When the Ni vacancy on Al/Ni-terminated CsCl-type NiAl(110) (ideal cut) is calculated with RPBE + transition-state theory with r²SCAN vibrations (remark: the same calculation in r2SCAN missed its lab check on pure metals' adatoms), the log10 of the defect diffusivity perpendicular to [001] in cm²/s at 300 °C is -15.7, the log₁₀ δD (surface mass transport, cm³/s, 100 °C, across [001], stoichiometric) is -40.7, the log₁₀ δD (surface mass transport, cm³/s, 300 °C, across [001], stoichiometric) is -29.8 and the log₁₀ δD (surface mass transport, cm³/s, 400 °C, across [001], stoichiometric) is -26.8.
We ran RPBE + transition-state theory with r²SCAN vibrations on V_Ru at the Al-terminated (001) surface of Os2Al3-type Ru2Al3 (ideal cut, lowest-energy termination) (remark: the same calculation in r2SCAN missed its lab check on pure metals' adatoms; uses lower magnetic states in which it wasn't relaxed) and found that its log10 D_defect (cm²/s) at 300 °C is -26.0, its log10 of the surface-layer thickness–diffusivity product for mass transport (δD, cm^3 s^-1), 100 °C, at exact stoichiometry is -65.0, its log10 of the surface-layer thickness–diffusivity product for mass transport (δD, cm^3 s^-1), 300 °C, at exact stoichiometry is -45.2 and its log10 of the surface-layer thickness–diffusivity product for mass transport (δD, cm^3 s^-1), 400 °C, at exact stoichiometry is -39.7.
We ran RPBE + transition-state theory with r²SCAN vibrations on an adsorbed silicon atom on the Si-terminated surface of (021)-oriented C49 HfSi2 (ideal cut) (remark: the same calculation in r2SCAN missed its lab check on pure metals' adatoms; a lower path may exist; another, rearranged cut of this plane is lower; this ideal face wouldn't be stable in equilibrium) and found that its log10 of the defect diffusivity perpendicular to [100] in cm²/s at 300 °C is -11.5.
We ran PBEsol + transition-state theory with r²SCAN vibrations on V_Al in RhAl (Pm-3m) (remark: the same calculation in r2SCAN missed its lab check on diffusion in compounds) and found that its log10(D_defect / cm² s⁻¹) at 300 °C is -20.0.
We ran PBEsol + transition-state theory with r²SCAN vibrations on a surface Si vacancy on Si-terminated RuSi(210) (CsCl structure) (ideal cut, lowest-energy termination) (remark: the same calculation in r2SCAN missed its lab check on pure metals' adatoms; this ideal face wouldn't be stable in equilibrium) and found that its log10 of the defect diffusivity perpendicular to [001] in cm²/s at 300 °C is -21.8, its log₁₀ δD (surface mass transport, cm³/s, 100 °C, across [001], stoichiometric) is -45.4, its log₁₀ δD (surface mass transport, cm³/s, 300 °C, across [001], stoichiometric) is -32.8 and its log₁₀ δD (surface mass transport, cm³/s, 400 °C, across [001], stoichiometric) is -29.3.
We ran RPBE + transition-state theory with r²SCAN vibrations on the Pt adatom on Al-terminated fluorite PtAl2(111) (ideal cut, lowest-energy termination) (remark: the same calculation in r2SCAN missed its lab check on pure metals' adatoms; a lower form of the defect may exist) and found that its log10 D_defect (cm²/s) at 300 °C is -14.2, its log10 of the surface-layer thickness–diffusivity product for mass transport (δD, cm^3 s^-1), 100 °C, at exact stoichiometry is -42.5, its log10 of the surface-layer thickness–diffusivity product for mass transport (δD, cm^3 s^-1), 300 °C, at exact stoichiometry is -30.8 and its log10 of the surface-layer thickness–diffusivity product for mass transport (δD, cm^3 s^-1), 400 °C, at exact stoichiometry is -27.6.
When the Ir adatom on fcc Ir(100) (ideal cut) is calculated with r²SCAN + transition-state theory with r²SCAN vibrations (remark: this method missed its lab check; uses lower magnetic states in which it wasn't relaxed), the log10 D_defect (cm²/s) at 300 °C is -7.3, the log10 δD_s (cm³/s) at 100 °C is -26.4, the log10 δD_s (cm³/s) at 300 °C is -20.6 and the log10 δD_s (cm³/s) at 400 °C is -19.0.
We ran PBEsol + transition-state theory with r²SCAN vibrations on the Al3Ta(101) surface Al vacancy (D022, Al-terminated) (ideal cut, lowest-energy termination) (remark: the same calculation in r2SCAN missed its lab check on pure metals' adatoms; this ideal face wouldn't be stable in equilibrium) and found that its lg D_defect (D in cm²/s, 300 °C, along [010]) is -9.3, its lg(δD) for surface mass transport parallel to [010], δD in cm³/s, T = 100 °C, stoichiometric crystal is -26.5, its lg(δD) for surface mass transport parallel to [010], δD in cm³/s, T = 300 °C, stoichiometric crystal is -21.1 and its lg(δD) for surface mass transport parallel to [010], δD in cm³/s, T = 400 °C, stoichiometric crystal is -19.6.
We ran r²SCAN + transition-state theory with r²SCAN vibrations on Al_i in Al2Lu (Fd-3m) (remark: this method missed its lab check on diffusion in compounds) and found that its log10(D_defect / cm² s⁻¹) at 300 °C is -4.5.
We ran PBEsol + transition-state theory with r²SCAN vibrations on Lu_i in LuSi (Cmcm) (remark: the same calculation in r2SCAN missed its lab check on diffusion in compounds; its lowest form is Lu on Si's site plus Si interstitial) and found that its log10 Dd ∥ a (defect diffusivity in cm²/s, T = 300 °C) is -10.2.
When the Si vacancy on the Hf/Si-terminated (110) surface of FeB-type HfSi (ideal cut) is calculated with PBEsol + transition-state theory with r²SCAN vibrations (remark: the same calculation in r2SCAN missed its lab check on pure metals' adatoms; a lower path may exist; another, rearranged cut of this plane is lower; this ideal face wouldn't be stable in equilibrium), the lg D_defect (D in cm²/s, 300 °C, along [001]) is -22.1, the lg(δD) for surface mass transport parallel to [001], δD in cm³/s, T = 100 °C, stoichiometric crystal is -70.6, the lg(δD) for surface mass transport parallel to [001], δD in cm³/s, T = 300 °C, stoichiometric crystal is -48.8 and the lg(δD) for surface mass transport parallel to [001], δD in cm³/s, T = 400 °C, stoichiometric crystal is -42.8.
When the Ir adatom on Si-terminated MnP-type IrSi(011) (ideal cut, lowest-energy termination) is calculated with r²SCAN + transition-state theory with r²SCAN vibrations (remark: this method missed its lab check on pure metals' adatoms; the perfect crystal would probably distort at 0 K; uses lower magnetic states in which it wasn't relaxed; the crystal distorts easily, so it may depend on the cell), the log10 of the defect diffusivity perpendicular to [100] in cm²/s at 300 °C is -14.8.